Calculated properties

TaSi4C4Sn in P3m1 by DFT-HSE06 -> lowest optical-branch frequency at the BZ center (negative for an imaginary mode) 37.78 cm-1
Cs2Cu2Cl2IBr in Amm2 by DFT-PBEsol -> atomic volume 30.5 Å³ per atom